HfSiO4 (I41/amd), Al on Si's site next to Al on Si's site
functional: hybrid DFT (HSE06)
remark: the host may rearrange around Al_Si–Al_Si(+2)
magnetic moment (q = +2): 2 μB

(101)-oriented Ag6CrSiO8 surface (I41/amd), terminated by O over 2 Ag and 2 O
functional: DFT (r2SCAN)
workfunction: 5.09 eV

tetragonal BaCu<sub>9</sub>Ge<sub>4</sub> (I4/mcm), (101) surface, outermost layer a half layer of Ba, subsurface Cu<sub>2</sub>Ge
functional: DFT (r2SCAN)
workfunction: 3.75 eV

monoclinic Ba<sub>6</sub>PdAs<sub>2</sub> (C2/m)
functional: r2SCAN+rVV10
out-of-plane distance between a layer's outermost nuclei: 3.61 Å
center-to-center distance between adjacent layers in the bulk: 7.67 Å
shortest interatomic distance between layers: 4.94 Å

orthorhombic Tm<sub>3</sub>B<sub>5</sub>O<sub>12</sub> (Pmna), oxygen vacancy (VO), 4h site at (0, 0.24, 0.93)
functional: DD-RSH-CAM
remark: further charges may be stable; 4f levels left out
E(+2/0) - E<sub>VBM</sub>: 5.61 eV
E<sub>CBM</sub> - E(+2/0): 3.33 eV
E(0/-1) - E<sub>VBM</sub>: 8.30 eV
E<sub>CBM</sub> - E(0/-1): 0.65 eV

cubic Sc<sub>4</sub>C<sub>3</sub> (I-43d), native scandium interstitial (Sc<sub>i</sub>)
functional: r2SCAN with HSE06 band edges
remark: further charges may be stable
FWHM at room temperature of the luminescence from electron capture by a centre of charge +2: 0.23 eV

trigonal Sr<sub>3</sub>Ga<sub>3</sub>SbSi<sub>2</sub>O<sub>14</sub> (P321), hydrogen interstitial (H<sub>i</sub>)
functional: r2SCAN with HSE06 band edges
number of singly occupied orbitals in the +1 charge state: 0.00
number of singly occupied orbitals in the 0 charge state: 1
number of singly occupied orbitals in the -1 charge state: 0.00

tetragonal Sr<sub>2</sub>Pt<sub>3</sub>ZnSi<sub>4</sub> (P-4m2), neutral platinum vacancy (VPt), Wyckoff position 1a at (0, 0, 0), Pt-rich limit
functional: DFT (r2SCAN)
energy of formation: 2.05 eV

tetragonal LaZnSbO (P4/nmm), antimony-site tellurium (TeSb), in the growth limit that most favours this defect
functional: r2SCAN with HSE06 band edges
defect formation enthalpy with the Fermi energy at midgap: 0.68 eV

Zn4BeS5 (I-4m2), S vacancy, site 2c at 0 0.5 0.25
functional: r2SCAN with HSE06 band edges
E(+2/0) - E<sub>VBM</sub>: 1.49 eV
E<sub>CBM</sub> - E(+2/0): 2.27 eV
E(0/-1) - E<sub>VBM</sub>: 2.86 eV
E<sub>CBM</sub> - E(0/-1): 0.89 eV
E(-1/-2) - E<sub>VBM</sub>: 3.07 eV
E<sub>CBM</sub> - E(-1/-2): 0.69 eV

Ca<sub>0.5</sub>Sr<sub>1.5</sub>CuO<sub>3</sub> (Immm), randomly substituted solid solution
functional: hybrid DFT (HSE06)
computed E<sub>g</sub>: 3.15 eV

tetragonal Zr<sub>2</sub>Ga (I4/mcm), (100) surface, outermost layer a half layer of Ga, subsurface Zr
functional: DFT (r2SCAN)
perpendicular relaxation of the outermost gallium atoms away from the slab's central plane: -0.06 Å

hexagonal NbSi<sub>2</sub>, neutral niobium vacancy (VNb), Nb-rich chemical potentials
functional: DFT (r2SCAN)
formation energy of the unrelaxed defect: 4.51 eV
net moment change: 0.0 μB

tetragonal Pb<sub>3</sub>SnTe<sub>4</sub> (P4/mmm), (001) surface, outermost layer SnTe, subsurface PbTe, from the bulk band edges
functional: r2SCAN+rVV10
ionisation energy: 4.45 eV

triclinic C<sub>2</sub>H<sub>6</sub>K<sub>3</sub>O<sub>8</sub>P (P-1), (100) surface, outermost layer a half layer of O, subsurface H, from the bulk band edges
functional: hybrid DFT (HSE06)
E<sub>vac</sub> − E<sub>CBM</sub>: -0.06 eV

cubic ZnSe, zinc-site aluminum complexed with a selenium vacancy (AlZn–VSe)
functional: hybrid DFT (HSE06)
complex binding energy for Fermi energy at the valence band edge (energy cost of separating the pair): -1.38 eV
complex binding energy for Fermi energy at mid-gap (energy cost of separating the pair): -0.46 eV

tetragonal TaW<sub>7</sub> (P4/mmm), neutral tungsten vacancy (VW), Wyckoff position 4i (0, 0.5, 0.25), W-rich limit
functional: DFT (r2SCAN)
energy of formation: 4.00 eV

Cs2GeSe4 (C2/m), (11-1) surface, ending in Cs over Se, from the bulk band edges
functional: r2SCAN+rVV10
E<sub>vac</sub> − E<sub>CBM</sub>: 2.32 eV

Si2TeSe3 (Cm), (20-1) surface, ending in Se over Te, from the bulk band edges
functional: r2SCAN+rVV10
E<sub>vac</sub> − E<sub>CBM</sub>: 4.07 eV

Mn<sub>0.25</sub>Fe<sub>0.75</sub>Si (P2<sub>1</sub>3), randomly substituted solid solution
functional: DFT (r2SCAN)
mean magnitude of m<sub>s</sub>(Mn) inside atomic spheres: 2.27 μB
mean magnitude of m<sub>s</sub>(Fe) inside atomic spheres: 1.17 μB
mean magnitude of m<sub>s</sub>(Si) inside atomic spheres: 0.08 μB

α-AgI<sub>3</sub>O<sub>8</sub>, silver-site lithium (LiAg), crystallographic site 2a located at 0, 0, 0
functional: r2SCAN with HSE06 band edges
E(0/-2) - E<sub>VBM</sub>: 2.16 eV
E<sub>CBM</sub> - E(0/-2): 1.57 eV

monoclinic YScO<sub>2</sub>(O<sub>2</sub>) (Cm)
functional: r2SCAN with HSE06 band edges
remark: only lower bounds
Fermi-level limit for hole doping measured upward from the top of the valence band: 0.25 eV

w-AlN, nitrogen-site oxygen complexed with aluminum-site zinc (ON–ZnAl)
functional: hybrid DFT (HSE06)
remark: at or just beyond a band edge in HSE06
E(0/-2) - E<sub>VBM</sub>: 5.62 eV
E<sub>CBM</sub> - E(0/-2): -0.02 eV

monoclinic Ag<sub>3</sub>O<sub>4</sub> (P2<sub>1</sub>/c)
functional: DFT (r2SCAN)
Ag–O nearest-neighbor distance: 2.03 Å

theta-Al<sub>2</sub>O<sub>3</sub>, oxygen-site nitrogen complexed with an aluminum vacancy (NO–VAl)
functional: hybrid DFT (HSE06)
remark: N_O–v_Al can rearrange into a lower defect
metastable E(0/-1) - E<sub>VBM</sub>: 2.89 eV
metastable E<sub>CBM</sub> - E(0/-1): 3.68 eV
metastable E(-1/-2) - E<sub>VBM</sub>: 2.44 eV
metastable E<sub>CBM</sub> - E(-1/-2): 4.13 eV

ZrSnF6 (P2/c)
functional: r2SCAN+rVV10
computed bandgap in the monolayer limit: 5.21 eV
computed SOC-included band gap E<sub>g</sub> of the monolayer: 5.20 eV

tetragonal BaAgSeF (P4/nmm), (102) surface, outermost layer AgF, subsurface Se
functional: DFT (r2SCAN)
specific surface energy: 0.45 J/m²

Ba3Sn2 (P43212), In on Sn's site, in the growth that favours it most
functional: r2SCAN with HSE06 band edges
charge-state +1 formation energy (E<sub>F</sub> at the VB maximum): 0.28 eV
charge-state 0 formation energy (E<sub>F</sub> at the VB maximum): 0.52 eV
charge-state -1 formation energy (E<sub>F</sub> at the VB maximum): 0.93 eV

monoclinic Fe<sub>5</sub>O<sub>7</sub> (C2/m), (101) surface, outermost layer O, subsurface O, O and Fe
functional: DFT (r2SCAN)
isotropic part of the surface stress tensor (positive for tension): 2.6 N/m

monoclinic ZrO<sub>2</sub>, zirconium-site magnesium complexed with oxygen-site nitrogen (MgZr–NO)
functional: DFT (r2SCAN)
remark: Mg_Zr–N_O(+5) has rearranged away from the named sites; Mg_Zr–N_O(+5) may not be converged
metastable E(+5/+4) - E<sub>VBM</sub>: 1.05 eV

orthorhombic Zn<sub>2</sub>BeO<sub>3</sub> (Imm2), native oxygen interstitial (O<sub>i</sub>)
functional: r2SCAN with HSE06 band edges
number of singly occupied orbitals in the +1 charge state: 1
number of singly occupied orbitals in the 0 charge state: 0.00
number of singly occupied orbitals in the -1 charge state: 1
number of singly occupied orbitals in the -2 charge state: 0.00

hexagonal Cu<sub>3</sub>Ta<sub>7</sub>O<sub>19</sub> (P6<sub>3</sub>/m), (10-10) surface, outermost layer a half layer of O, subsurface 3 O
functional: DFT (r2SCAN)
surface energy averaged over both terminations: 1.17 J/m²
E<sub>SS</sub> − E<sub>V</sub> (filled surface states): 0.34 eV
mean surface stress (f<sub>xx</sub> + f<sub>yy</sub>)/2 (tension positive): 1.6 N/m